Relaxed structures from a DFT study of Mg on Ga's site next to O on P's site in GaP (F-43m)

They can include metastable forms and reference structures, such as a clean host or a free molecule. Learned potentials proposed many of the starting structures, and made any amorphous part.

A periodic cell (Ga127MgOP127), relaxed in r2SCAN:
256
Lattice="-10.9039 10.9039 10.9039 10.9039 -10.9039 10.9039 10.9039 10.9039 -10.9039" pbc="T T T"
Ga 11.041 8.25 -8.25
P 9.597 9.563 -6.881
P 12.298 6.84 -6.84
P 6.801 12.268 -6.8
Ga 5.46 5.458 -5.458
Ga 10.9 5.471 -5.471
Ga 8.217 8.182 -5.495
Ga 5.445 10.908 -5.446
P 6.82 4.094 -4.094
P 12.267 4.104 -4.104
P 4.094 6.817 -4.094
P 9.548 6.825 -4.098
P 6.84 9.541 -4.115
P 4.083 12.27 -4.08
Ga 5.451 2.732 -2.731
Ga 10.902 2.734 -2.733
Ga 16.367 2.716 -2.716
Ga 13.631 5.447 -2.719
Ga 8.181 5.457 -2.732
Ga 5.468 8.178 -2.742
Ga 10.906 8.18 -2.722
Ga 2.724 10.903 -2.723
Ga 8.179 10.905 -2.73
Ga 5.447 13.636 -2.722
Ga 2.721 16.399 -2.686
P 6.81 1.364 -1.364
P 12.267 1.369 -1.369
P 17.732 1.357 -1.357
P 4.104 4.102 -1.364
P 9.538 4.091 -1.365
P 14.997 4.085 -1.361
P 1.364 6.812 -1.363
P 6.823 6.82 -1.366
P 12.266 6.814 -1.36
P 4.097 9.538 -1.372
P 9.541 9.543 -1.362
P 6.812 12.269 -1.365
P 4.079 15.002 -1.355
P 1.38 1.338 -1.338
P 1.34 17.785 -1.306
Ga 5.45 0.001 -0.001
Ga 10.906 0.003 -0.003
Ga 16.364 -0.001 0.001
Ga 2.715 2.73 -0.044
Ga 8.173 2.725 -0.001
Ga 13.632 2.725 0.002
Ga 0 5.443 0.001
Ga 5.457 5.458 -0.003
Ga 10.901 5.45 0.003
Ga 2.728 8.175 -0.006
Ga 8.18 8.179 0.002
Ga 5.453 10.901 -0.002
Ga 2.724 13.626 0.003
Ga -0.001 16.358 -0.001
Mg 0.262 -0.263 0.263
P 4.022 1.307 1.341
P -1.307 17.785 1.341
P 6.814 -1.363 1.364
P 12.269 -1.361 1.361
P 17.731 -1.36 1.361
P -1.339 1.338 1.381
P 9.541 1.362 1.361
P 14.995 1.364 1.364
P 1.36 4.077 1.361
P 6.788 4.064 1.363
P 12.267 4.089 1.364
P -1.364 6.812 1.364
P 4.088 6.814 1.362
P 9.531 6.806 1.366
P 1.36 9.538 1.361
P 6.815 9.54 1.364
P 4.089 12.264 1.363
P 1.363 14.993 1.364
O 1.476 -1.477 1.477
Ga 5.474 -2.736 2.736
Ga 10.908 -2.726 2.726
Ga 16.361 -2.714 2.714
Ga 2.653 -0.138 2.654
Ga 8.181 -0.003 2.724
Ga 13.632 0.006 2.729
Ga 19.077 0.044 2.716
Ga -0.045 2.73 2.716
Ga 5.408 2.686 2.722
Ga 10.905 2.723 2.725
Ga 16.357 2.73 2.729
Ga 2.713 5.447 2.714
Ga 8.161 5.435 2.726
Ga 13.629 5.455 2.728
Ga -0.006 8.175 2.729
Ga 5.449 8.176 2.726
Ga 10.898 8.175 2.729
Ga -2.724 10.903 2.725
Ga 2.725 10.899 2.726
Ga 8.178 10.902 2.729
Ga 0.002 13.626 2.724
Ga 5.456 13.623 2.728
Ga 2.735 16.333 2.736
Ga -2.687 16.399 2.722
P 1.34 1.307 4.023
P 6.824 -4.097 4.097
P 12.266 -4.091 4.091
P 17.728 -4.077 4.078
P 4.063 -1.395 4.064
P 9.543 -1.363 4.09
P 14.993 -1.362 4.089
P 6.805 1.355 4.08
P 12.269 1.372 4.098
P -1.365 4.102 4.104
P 4.077 4.079 4.078
P 9.537 4.08 4.084
P 14.99 4.094 4.095
P -4.095 6.817 4.095
P 1.361 6.814 4.089
P 6.809 6.809 4.087
P 12.265 6.815 4.09
P -1.373 9.538 4.098
P 4.091 9.541 4.091
P 9.54 9.54 4.092
P -4.081 12.27 4.084
P 1.362 12.264 4.09
P 6.819 12.265 4.094
P -1.356 15.002 4.08
P 4.096 14.983 4.097
Ga 13.631 -2.725 5.45
Ga 5.432 0.003 5.433
Ga 2.721 2.686 5.409
Ga 8.171 2.722 5.447
Ga 5.445 5.443 5.446
Ga 10.9 5.446 5.446
Ga 2.725 8.176 5.45
Ga -5.447 10.908 5.446
Ga -2.723 13.636 5.447
Ga 5.46 -5.461 5.461
Ga 10.908 -5.459 5.459
Ga 2.735 -2.736 5.475
Ga 8.184 -2.727 5.457
Ga -0.001 0.001 5.45
Ga 10.906 0.002 5.454
Ga -2.732 2.732 5.452
Ga 13.629 2.742 5.469
Ga -5.459 5.458 5.461
Ga -0.004 5.458 5.458
Ga -2.743 8.178 5.469
Ga 8.173 8.175 5.454
Ga -0.003 10.901 5.454
Ga 5.458 10.899 5.459
Ga 2.727 13.623 5.457
P 6.821 -6.821 6.821
P 12.264 -6.825 6.825
P 4.096 -4.097 6.825
P 9.542 -4.094 6.819
P 1.363 -1.363 6.815
P 6.799 -1.364 6.8
P 12.267 -1.364 6.816
P -1.364 1.364 6.811
P 4.079 1.355 6.806
P 9.538 1.365 6.813
P -4.094 4.094 6.821
P 1.362 4.064 6.789
P 6.81 4.083 6.81
P 12.266 4.115 6.84
P -1.367 6.82 6.824
P 4.086 6.809 6.81
P 9.539 6.8 6.802
P -4.116 9.541 6.84
P 1.363 9.54 6.816
P 6.824 9.543 6.825
P -6.8 12.268 6.802
P -1.365 12.269 6.813
P 4.093 12.265 6.819
Ga 10.926 -8.212 8.213
Ga 8.187 -5.464 8.188
Ga 13.632 -5.454 8.174
Ga 5.456 -2.727 8.185
Ga 10.905 -2.729 8.179
Ga 2.724 -0.003 8.182
Ga 8.17 0.001 8.17
Ga -0.002 2.725 8.174
Ga 5.447 2.722 8.172
Ga 10.902 2.73 8.179
Ga 2.725 5.435 8.162
Ga -2.733 5.457 8.182
Ga 8.172 5.452 8.173
Ga -5.496 8.182 8.218
Ga 0.001 8.179 8.181
Ga 5.453 8.175 8.174
Ga 10.859 8.188 8.174
Ga -2.731 10.905 8.179
Ga 2.728 10.902 8.179
Ga 8.212 10.882 8.213
P 9.547 -6.829 9.547
P 6.819 -4.094 9.543
P 4.089 -1.363 9.544
P 9.534 -1.364 9.535
P 1.36 1.362 9.542
P 6.812 1.365 9.539
P 12.264 1.362 9.542
P -1.366 4.091 9.539
P 4.083 4.08 9.538
P 9.54 4.094 9.54
P -4.099 6.825 9.549
P 1.365 6.806 9.532
P 6.801 6.8 9.54
P -1.363 9.543 9.542
P 4.091 9.54 9.541
P 9.565 9.523 9.566
P -6.882 9.563 9.597
Ga 8.212 -8.212 10.926
Ga 5.458 -5.459 10.909
Ga 2.725 -2.726 10.909
Ga 8.178 -2.729 10.906
Ga -0.004 0.003 10.907
Ga 5.453 0.002 10.907
Ga 10.9 -0.003 10.901
Ga -2.734 2.734 10.903
Ga 2.724 2.723 10.905
Ga 8.179 2.73 10.903
Ga 5.445 5.446 10.9
Ga -5.472 5.471 10.901
Ga 0.002 5.45 10.902
Ga -2.723 8.18 10.907
Ga 2.728 8.175 10.898
Ga 8.174 8.188 10.86
Ga -8.251 8.25 11.042
P 6.824 -6.825 12.265
P 4.091 -4.091 12.267
P 1.36 -1.361 12.27
P 6.815 -1.364 12.268
P -1.37 1.369 12.268
P 4.097 1.372 12.27
P 9.541 1.362 12.265
P -4.104 4.104 12.268
P 1.363 4.089 12.268
P 6.84 4.115 12.267
P -6.841 6.84 12.299
P -1.361 6.814 12.267
P 4.089 6.815 12.266
Ga 8.173 -5.454 13.633
Ga 5.449 -2.725 13.632
Ga 2.728 0.006 13.633
Ga 0.001 2.725 13.633
Ga 5.468 2.742 13.63
Ga -2.72 5.447 13.632
Ga 2.727 5.455 13.629
P 4.088 -1.362 14.994
P 1.364 1.364 14.996
P -1.362 4.085 14.998
P 4.094 4.094 14.991
Ga 2.713 -2.714 16.361
Ga 0 -0.001 16.365
Ga -2.717 2.716 16.368
Ga 2.728 2.73 16.358
P 4.077 -4.077 17.729
P 1.36 -1.36 17.731
P -1.357 1.357 17.733
Ga 2.715 0.044 19.078

A periodic cell (Ga127MgOP127, charge -1, net moment 1 μB), relaxed in r2SCAN:
256
Lattice="-10.9039 10.9039 10.9039 10.9039 -10.9039 10.9039 10.9039 10.9039 -10.9039" pbc="T T T"
Ga 10.909 8.176 -8.175
Ga 8.19 10.903 -8.169
P 6.82 6.809 -6.808
P 12.266 6.811 -6.811
P 9.548 9.539 -6.808
P 6.821 12.265 -6.811
Ga 10.899 5.443 -5.443
Ga 8.179 8.177 -5.448
Ga 5.461 10.902 -5.442
P 6.802 4.09 -4.09
P 12.232 4.067 -4.067
P 4.085 6.816 -4.085
P 9.536 6.814 -4.086
P 14.988 6.804 -4.086
P 6.82 9.541 -4.08
Ga 5.452 2.719 -2.719
Ga 10.854 2.696 -2.695
Ga 16.381 2.736 -2.736
Ga 13.613 5.432 -2.734
Ga 2.724 5.452 -2.723
Ga 8.155 5.463 -2.725
Ga 5.441 8.187 -2.722
Ga 10.903 8.172 -2.724
Ga 8.18 10.904 -2.719
Ga 5.45 13.632 -2.728
P 1.366 1.363 -1.363
P 6.818 1.365 -1.365
P 17.725 1.36 -1.359
P 14.971 4.046 -1.382
P 4.084 4.091 -1.36
P 9.496 4.101 -1.368
P 1.361 6.82 -1.362
P 6.794 6.828 -1.358
P 12.262 6.803 -1.365
P 9.54 9.537 -1.358
P 4.079 9.551 -1.36
P 6.814 12.269 -1.361
P 4.092 14.996 -1.361
P 1.365 17.715 -1.364
O 12.814 1.162 -1.161
Mg 11.235 0.292 -0.292
Ga 13.655 2.539 -0.11
Ga 0.004 0 0
Ga 5.459 0.005 -0.005
Ga 16.385 -0.022 0.022
Ga 2.726 2.731 0.009
Ga 8.168 2.733 0.031
Ga 10.899 5.417 -0.016
Ga 16.333 5.421 -0.007
Ga 0.002 5.457 0.005
Ga 5.435 5.464 0.009
Ga 2.718 8.187 0.005
Ga 8.176 8.17 0.005
Ga 13.624 8.169 -0.008
Ga 5.451 10.905 0.003
Ga 10.899 10.903 0.002
Ga 2.727 13.63 0
Ga 0.004 16.351 0.001
P 12.286 -1.344 1.344
P 9.574 1.384 1.307
P 12.273 3.979 1.268
P 1.365 -1.364 1.364
P 6.829 -1.352 1.352
P 17.744 -1.379 1.379
P 15.016 1.324 1.381
P -1.357 1.363 1.364
P 4.089 1.364 1.365
P 1.366 4.103 1.377
P 6.79 4.106 1.367
P 17.718 4.082 1.36
P -1.362 6.818 1.369
P 4.076 6.83 1.374
P 9.545 6.796 1.357
P 14.983 6.797 1.351
P 1.357 9.547 1.371
P 6.812 9.54 1.37
P 12.261 9.534 1.357
P -1.364 12.263 1.368
P 4.089 12.269 1.368
P 9.534 12.267 1.368
P 1.365 14.99 1.367
P -1.356 17.712 1.366
Ga 5.467 -2.713 2.714
Ga 10.936 -2.691 2.692
Ga 16.361 -2.735 2.735
Ga 13.634 -0.052 2.729
Ga 2.729 0.001 2.728
Ga 8.222 0.036 2.671
Ga 0.003 2.728 2.728
Ga 5.449 2.732 2.732
Ga 10.869 2.714 2.703
Ga 16.358 2.715 2.724
Ga 8.171 5.449 2.728
Ga 13.615 5.382 2.66
Ga -0.004 8.186 2.741
Ga 5.443 8.186 2.741
Ga 10.9 8.163 2.718
Ga -2.728 10.9 2.735
Ga 2.72 10.912 2.736
Ga 8.17 10.904 2.736
Ga -0.001 13.628 2.733
Ga 5.451 13.635 2.733
Ga -2.725 16.352 2.727
Ga 2.729 16.357 2.73
Ga 2.72 5.478 2.753
P 6.818 -4.083 4.084
P 12.263 -4.082 4.082
P 4.094 -1.365 4.088
P 9.546 -1.352 4.065
P 15.013 -1.37 4.111
P 1.365 1.364 4.093
P 6.826 1.36 4.072
P 12.267 1.359 4.068
P -1.362 4.089 4.087
P 4.083 4.096 4.098
P 9.544 4.097 4.09
P 14.987 4.077 4.076
P 6.811 6.82 4.093
P 12.269 6.775 4.051
P 1.365 6.853 4.129
P -1.359 9.548 4.108
P 9.542 9.535 4.086
P 4.079 9.554 4.108
P 1.358 12.269 4.102
P 6.802 12.267 4.106
P -1.368 14.99 4.091
P 4.084 14.991 4.101
Ga 5.457 -5.447 5.448
Ga 10.909 -5.445 5.445
Ga 8.188 -2.711 5.433
Ga 5.462 0.005 5.441
Ga 10.904 0.004 5.434
Ga 8.175 2.728 5.441
Ga 13.619 2.713 5.437
Ga 16.347 5.445 5.441
Ga 10.901 5.451 5.448
Ga 13.624 8.151 5.427
Ga 10.906 10.899 5.448
Ga -2.749 13.629 5.442
Ga 16.349 -5.454 5.454
Ga 2.73 -2.729 5.451
Ga 13.629 -2.729 5.451
Ga 0.004 0 5.458
Ga -2.724 2.728 5.454
Ga 2.723 2.731 5.46
Ga -0.003 5.456 5.453
Ga 5.443 5.463 5.459
Ga -2.733 8.176 5.455
Ga 2.711 8.244 5.522
Ga 8.174 8.181 5.455
Ga -0.005 10.921 5.488
Ga 5.429 10.911 5.484
Ga 2.709 13.638 5.472
P 6.831 -6.807 6.807
P 12.265 -6.813 6.813
P 9.543 -4.08 6.807
P 1.366 -1.367 6.818
P 6.815 -1.366 6.81
P 12.264 -1.358 6.809
P -1.362 1.363 6.818
P 4.092 1.362 6.812
P 9.538 1.362 6.808
P 14.992 1.366 6.813
P -4.091 4.092 6.812
P 1.361 4.095 6.82
P 6.813 4.092 6.813
P 12.265 4.084 6.809
P -1.36 6.814 6.808
P 4.083 6.829 6.828
P 9.542 6.818 6.815
P 14.987 6.807 6.808
P -4.114 9.538 6.798
P 6.814 9.544 6.822
P 12.27 9.527 6.801
P -1.407 12.272 6.804
P 1.37 9.636 6.925
P 4.067 12.287 6.859
Ga 10.907 -8.177 8.178
Ga 8.187 -5.444 8.175
Ga 5.451 -2.732 8.174
Ga 10.905 -2.721 8.173
Ga 2.728 0 8.178
Ga 8.176 -0.001 8.172
Ga 13.624 0.005 8.174
Ga -0.004 2.732 8.181
Ga 5.45 2.728 8.177
Ga 10.9 2.724 8.172
Ga 13.627 5.445 8.174
Ga -2.729 5.463 8.177
Ga 2.715 5.467 8.191
Ga 8.179 5.45 8.176
Ga -5.455 8.172 8.173
Ga -0.035 8.201 8.19
Ga 5.454 8.181 8.189
Ga 10.907 8.176 8.177
Ga -2.736 10.874 8.171
Ga 8.183 10.906 8.18
Ga 2.751 11.015 8.365
P 9.546 -6.811 9.542
P 6.803 -4.106 9.541
P 4.089 -1.368 9.54
P 9.534 -1.367 9.541
P 1.358 1.363 9.54
P 6.814 1.361 9.539
P 12.262 1.365 9.542
P -1.366 4.096 9.543
P 4.088 4.091 9.539
P 9.541 4.086 9.541
P -4.078 6.832 9.544
P 1.363 6.837 9.546
P 6.821 6.812 9.544
P -6.815 9.539 9.54
P 9.546 9.54 9.541
P -1.33 9.597 9.521
P 4.112 9.523 9.58
Ga 8.183 -8.179 10.902
Ga 8.17 -2.735 10.904
Ga 5.451 -0.003 10.903
Ga 10.899 -0.002 10.905
Ga -2.728 2.732 10.906
Ga 2.72 2.73 10.899
Ga 8.18 2.72 10.905
Ga 5.461 5.442 10.906
Ga -5.443 5.463 10.899
Ga 0.001 5.471 10.9
Ga -8.175 8.176 10.904
Ga -2.682 8.233 10.868
Ga 8.189 8.17 10.906
Ga 2.73 8.175 10.956
P 6.812 -1.369 12.269
P 4.079 1.361 12.258
P -4.089 4.095 12.271
P 1.361 4.095 12.262
P 6.82 4.08 12.267
P -6.811 6.817 12.269
P -1.358 6.839 12.257
P 4.109 6.794 12.275
Ga 8.175 -5.454 13.627
Ga 5.443 -2.74 13.622
Ga 2.718 -0.004 13.621
Ga 0.001 2.731 13.625
Ga 5.441 2.723 13.621
Ga -2.716 5.471 13.616
Ga 2.725 5.453 13.634
P 6.811 -4.093 14.989
P 4.076 -1.373 14.978
P 1.361 1.362 14.988
P 6.794 1.358 14.98
P -1.361 4.097 14.985
P 4.085 4.085 14.993
Ga 5.435 -0.008 16.344
Ga -2.717 2.73 16.349
Ga 2.724 2.723 16.356
P -1.358 1.363 17.716
P 4.084 1.36 17.717
Ga 2.726 -0.008 19.077

A periodic cell (Ga127MgOP127, charge -2), relaxed in r2SCAN:
256
Lattice="-10.9039 10.9039 10.9039 10.9039 -10.9039 10.9039 10.9039 10.9039 -10.9039" pbc="T T T"
Ga 10.904 8.173 -8.172
P 6.819 6.813 -6.812
P 12.268 6.81 -6.801
P 9.533 9.546 -6.823
Ga 8.179 8.18 -5.453
Ga 10.898 10.908 -5.459
Ga 8.146 13.622 -5.483
Ga 10.913 5.437 -5.422
P 6.829 4.087 -4.078
P 12.289 4.083 -4.054
P 9.54 6.822 -4.085
P 6.813 9.547 -4.093
P 9.525 12.271 -4.105
P 6.805 14.985 -4.096
Ga 5.473 2.717 -2.711
Ga 2.729 5.452 -2.728
Ga 8.156 5.482 -2.715
Ga 13.64 5.484 -2.737
Ga 5.439 8.192 -2.729
Ga 10.904 8.187 -2.725
Ga 8.173 10.91 -2.729
Ga 5.441 13.627 -2.733
Ga 2.728 16.356 -2.729
Ga 10.99 2.822 -2.533
P 6.844 1.366 -1.359
P 4.093 4.09 -1.367
P 14.957 4.083 -1.386
P 6.794 6.843 -1.358
P 12.261 6.827 -1.358
P 4.078 9.549 -1.362
P 9.538 9.551 -1.364
P 1.365 12.263 -1.361
P 6.809 12.271 -1.363
P 4.091 14.996 -1.361
P 1.365 17.719 -1.361
P 9.485 4.159 -1.325
O 11.924 2.18 -1.021
Ga 13.436 2.822 -0.087
Ga 2.731 2.719 -0.009
Ga 19.06 2.717 -0.016
Ga 16.326 5.437 -0.01
Ga 5.445 5.461 0.004
Ga 10.876 5.489 0.027
Ga 2.718 8.18 0.004
Ga 8.165 8.199 0.005
Ga 0.001 10.899 0.004
Ga 5.442 10.913 0.004
Ga 2.726 13.632 0.003
Ga 0.003 16.354 0.006
Ga 8.196 2.724 0.053
P 9.61 1.353 1.294
P 14.872 1.378 1.25
P 1.359 4.074 1.346
P 17.697 4.081 1.348
P 4.098 1.361 1.354
P 20.432 1.357 1.352
P 6.801 4.106 1.367
P 12.229 4.159 1.418
P 4.081 6.819 1.364
P 9.521 6.853 1.383
P 1.359 9.539 1.372
P 6.804 9.555 1.369
P -1.352 12.261 1.376
P 4.083 12.272 1.373
P 9.534 12.27 1.369
P 1.365 14.993 1.372
P -1.365 17.717 1.369
P 1.363 20.441 1.364
Ga 16.275 2.706 2.648
Ga 2.733 0.004 2.717
Ga 8.239 0.047 2.664
Ga 13.608 -0.034 2.682
Ga 19.059 -0.005 2.711
Ga -0.009 2.716 2.711
Ga 5.458 2.726 2.726
Ga 10.851 2.724 2.707
Ga 2.72 5.433 2.71
Ga 8.168 5.46 2.735
Ga 13.618 5.482 2.747
Ga -0.004 8.174 2.74
Ga 5.444 8.185 2.733
Ga 10.898 8.199 2.738
Ga -2.711 10.899 2.748
Ga 2.723 10.902 2.744
Ga 8.162 10.917 2.741
Ga 0.016 13.621 2.747
Ga 5.451 13.634 2.739
Ga -2.716 16.346 2.743
Ga 2.734 16.351 2.74
P 17.674 1.367 4.045
P 4.1 -1.357 4.076
P 9.556 -1.356 4.055
P 14.995 -1.357 4.08
P 1.362 1.362 4.081
P 6.834 1.358 4.069
P 12.262 1.366 4.06
P -1.376 4.073 4.07
P 4.087 4.082 4.084
P 9.536 4.106 4.102
P 14.982 4.087 4.074
P 1.359 6.779 4.065
P 6.807 6.82 4.096
P 12.261 6.843 4.109
P -1.351 9.547 4.115
P 4.084 9.533 4.097
P 9.534 9.555 4.099
P -4.045 12.271 4.134
P 1.367 12.26 4.114
P 6.792 12.261 4.111
P -1.349 14.985 4.11
P 4.081 14.981 4.113
Ga 2.733 -2.712 5.442
Ga 8.197 -2.712 5.425
Ga 13.63 -2.727 5.433
Ga 5.467 0.009 5.436
Ga 10.91 0.002 5.424
Ga 16.349 -0.002 5.44
Ga 2.724 2.726 5.45
Ga 8.177 2.726 5.445
Ga 13.614 2.717 5.43
Ga -0.01 5.433 5.436
Ga 16.35 5.443 5.44
Ga 2.713 8.148 5.438
Ga 5.448 5.445 5.455
Ga 10.899 5.461 5.458
Ga -2.723 8.17 5.456
Ga 8.17 8.185 5.459
Ga -5.44 10.902 5.458
Ga 0.041 10.878 5.514
Ga 5.399 10.914 5.505
Ga -2.649 13.61 5.532
Ga 2.75 13.586 5.506
Ga 8.164 13.634 5.452
Ga -5.441 16.347 5.457
P 12.264 -6.811 6.813
P 4.099 -4.066 6.804
P 9.534 -4.09 6.808
P 14.994 -4.088 6.809
P 1.363 -1.355 6.81
P 6.827 -1.357 6.803
P 12.264 -1.365 6.804
P 4.095 1.362 6.808
P 9.549 1.361 6.805
P 14.984 1.362 6.805
P 1.361 4.085 6.812
P 6.819 4.082 6.816
P 12.27 4.09 6.81
P -6.81 6.816 6.813
P -1.367 6.785 6.798
P 4.094 6.799 6.81
P 9.539 6.819 6.822
P -4.08 9.547 6.812
P 1.405 9.483 6.803
P 6.806 9.533 6.819
P -6.806 12.266 6.823
P 9.531 12.272 6.82
P 6.79 14.981 6.822
P 3.995 12.175 6.908
P -1.251 12.282 6.935
Ga -0.019 8.181 8.147
Ga 10.9 -8.176 8.177
Ga 8.163 -5.457 8.169
Ga 5.461 -2.712 8.171
Ga 10.902 -2.728 8.169
Ga 2.728 0.007 8.175
Ga 8.186 0.004 8.171
Ga 13.623 -0.002 8.169
Ga -0.009 2.729 8.171
Ga 5.453 2.726 8.18
Ga 10.913 2.719 8.172
Ga -2.731 5.447 8.17
Ga 8.193 5.433 8.183
Ga 2.719 5.46 8.184
Ga 5.466 8.147 8.191
Ga -5.434 8.177 8.177
Ga 10.9 8.18 8.185
Ga -8.17 10.902 8.184
Ga -2.683 10.87 8.199
Ga 8.159 10.902 8.18
Ga 5.398 13.586 8.153
Ga 2.465 10.923 8.439
P 9.531 -6.815 9.538
P 6.8 -4.094 9.539
P 12.264 -4.089 9.538
P 4.094 -1.355 9.541
P 9.539 -1.367 9.54
P 1.363 1.368 9.54
P 6.823 1.362 9.542
P -1.365 4.089 9.541
P 4.092 4.085 9.542
P 9.558 4.074 9.544
P -4.069 6.824 9.544
P 1.367 6.825 9.536
P 6.838 6.779 9.544
P -6.805 9.539 9.543
P 4.101 9.482 9.499
P 9.532 9.539 9.544
P -1.286 9.578 9.528
P 6.789 12.26 9.536
Mg 0.433 11.268 10.471
Ga 10.897 -5.453 10.901
Ga 2.724 -2.717 10.903
Ga 8.171 -2.731 10.903
Ga -0.003 0.009 10.906
Ga 5.459 0.004 10.91
Ga -2.729 2.732 10.904
Ga 2.732 2.729 10.912
Ga 8.192 2.716 10.912
Ga 5.467 5.433 10.913
Ga -5.44 5.462 10.899
Ga 0.011 5.467 10.892
Ga -8.17 8.176 10.906
Ga -2.658 8.228 10.855
Ga 2.756 8.181 10.922
Ga 8.163 8.174 10.908
Ga -5.425 10.906 10.897
Ga 5.389 10.878 10.862
Ga 10.899 10.899 10.902
P 1.376 9.578 12.189
P 4.084 -4.082 12.267
P 9.534 -4.091 12.268
P 1.363 -1.352 12.269
P 6.822 -1.357 12.275
P 4.104 1.367 12.282
P -4.09 4.093 12.272
P 1.363 4.089 12.268
P 6.833 4.073 12.279
P -6.808 6.814 12.273
P -1.35 6.83 12.253
P 4.106 6.785 12.27
P -4.055 9.548 12.251
P 6.788 9.547 12.254
Ga 8.161 -5.462 13.619
Ga 5.452 -2.724 13.628
Ga 2.729 0.006 13.634
Ga -0.001 2.732 13.632
Ga 2.734 5.447 13.634
Ga -2.711 5.47 13.614
Ga -5.426 8.192 13.61
Ga 0.048 8.228 13.562
Ga 5.447 8.17 13.626
Ga 5.482 2.718 13.661
P 6.811 -4.091 14.988
P 4.092 -1.357 14.994
P 1.363 1.367 14.999
P -1.369 4.093 14.993
P 4.095 4.081 15.002
P -4.083 6.819 14.986
P 1.359 6.824 14.973
Ga 0.004 5.462 16.343
Ga 2.729 -2.712 16.368
Ga -0.004 0.009 16.365
Ga 2.732 2.723 16.366
Ga -5.448 5.454 16.351
P 1.361 -1.355 17.729
P 1.361 1.359 20.442
